At the r²SCAN+rVV10 level, a gallium dangling bond back-bonded to three nitrogen atoms near the interface of SiO2 on polar GaN faces (0.7 Å into the GaN from interface 1, the Ga face, (0001), of GaN against SiO2, total charge 0, reaction: Ga-H + H′2 → Ga-H′ + HH′) (remark: one path at one site in one model; an end point may not be fully relaxed; the path dips below its end; not checked against measurements) shows an EFS relative to isolated neutral passivated site + H2(g) of -0.05 eV.